Relaxed structures from a DFT study of the gas-phase insertion Ti(N(CH3)2)2Cl2 + SiF2 → Ti(N(CH3)2)2(SiClF2)Cl

They can include metastable forms and fragments. Learned potentials proposed many of the starting structures.

A free molecule (4 C, 2 Cl, 2 F, 12 H, 2 N, 1 Si and 1 Ti atoms, singlet), relaxed in ωB97X-D3(BJ):
24
pbc="F F F"
Ti -0.914 0.233 -0.279
C 0.033 0.668 -2.888
H 0.627 -0.098 -3.416
H 0.2 1.645 -3.373
H -1.032 0.411 -3
N 0.405 0.723 -1.476
C 1.817 0.987 -1.269
H 2.433 0.221 -1.772
H 2.09 1.979 -1.673
H 2.068 0.965 -0.201
C -1.709 -0.115 2.367
H -2.572 -0.396 1.744
H -2.037 0.677 3.064
H -1.41 -1.003 2.95
N -0.601 0.352 1.536
C 0.594 0.657 2.298
H 1.393 1.026 1.642
H 0.384 1.438 3.05
H 0.967 -0.242 2.819
Cl -3.036 0.375 -0.971
F -1.024 -3.177 0.618
Si -0.223 -2.167 -0.338
F -0.195 -2.897 -1.767
Cl 1.741 -2.261 0.333

The reactants' complex (4 C, 2 Cl, 2 F, 12 H, 2 N, 1 Si and 1 Ti atoms, singlet), relaxed in ωB97X-D3(BJ):
24
pbc="F F F"
Ti -0.663 0.649 -0.107
C 1.821 1.079 -1.532
H 2.404 0.355 -2.127
H 2.51 1.833 -1.113
H 1.111 1.588 -2.199
N 1.108 0.402 -0.462
C 1.953 -0.284 0.503
H 2.666 0.424 0.958
H 1.343 -0.713 1.312
H 2.516 -1.102 0.019
C -0.717 -2.369 -0.145
H -1.243 -2.912 -0.95
H 0.338 -2.273 -0.43
H -0.784 -2.978 0.776
N -1.307 -1.063 0.053
C -2.727 -1.098 0.37
H -3.124 -0.079 0.513
H -2.908 -1.66 1.303
H -3.301 -1.562 -0.452
Cl -1.887 1.408 -1.828
Cl -0.917 1.268 2.179
F -0.124 2.963 0.045
Si 0.229 3.406 1.629
F 1.703 2.716 1.686
